DFT results

According to DFT (PBEsol), K3Na2Cl5 [Immm] has a longest distance from Cl to its first shell of neighbours of 3.121 Å. At the DFT (PBE) level, Sc2PBr2Cl [Pmmm] (+1% isotropic strain within the (010) plane) shows a longest distance from Cl to its first shell of neighbours of 2.616 Å and a strain normal to the (010) plane of -0.268 %. At the PBE+D3(BJ) level, AlCl3 [C2/m] (+1.5% biaxial strain in the (001) plane) shows a longest distance from Cl to its first shell of neighbours of 2.344 Å and a strain normal to the (001) plane of -0.377 %. According to DFT (PBEsol), BaCl2 [Pnma] (-1.5% isotropic strain within the (100) plane) has a longest distance from Cl to its first shell of neighbours of 3.780 Å and a strain normal to the (100) plane of 1.505 %. At the DFT (PBEsol) level, La2NCl3 [Ibam] (+1% isotropic strain within the (001) plane) shows a longest distance from Cl to its first shell of neighbours of 3.792 Å and a strain normal to the (001) plane of -0.486 %. According to DFT (PBE), cryolite-type Na3ScCl6 (-0.8% isotropic strain within the (001) plane) has a longest distance from Cl to its first shell of neighbours of 3.055 Å and a strain normal to the (001) plane of 0.715 %. At the PBE+D3(BJ) level, YLuCl6 [C2] (-0.5% strain applied along the [100] axis) shows a longest distance from Cl to its first shell of neighbours of 2.643 Å and a mean transverse strain of 0.160 %. According to DFT (PBE), a free-standing 2D crystal of LiBiCl4 (in-plane εxx = εyy = +1.5%) (remark: doubtful: the result may have an error that comes from the set-up or the analysis) has a longest distance from Cl to its first shell of neighbours of 2.813 Å. According to PBE+D3(BJ), HfTiBr5Cl3 [P1] (-1.5% isotropic strain within the (001) plane) has a longest distance from Cl to its first shell of neighbours of 2.599 Å and a strain normal to the (001) plane of 1.235 %. According to DFT (PBE), Cs3RbCl4 [Cmmm] (+1% strain applied along the [010] axis) has a longest distance from Cl to its first shell of neighbours of 4.275 Å and a mean transverse strain of -0.141 %. According to PBE+D3(BJ), As4P3Cl3 [Pc] (+1.5% isotropic strain within the (001) plane) has a longest distance from Cl to its first shell of neighbours of 2.330 Å. According to r2SCAN+D3(BJ), demicheleite-(Cl) (BiSCl) [Pnma] (+0.5% biaxial strain in the (001) plane) has a longest distance from Cl to its first shell of neighbours of 2.906 Å and a strain normal to the (001) plane of -0.766 %.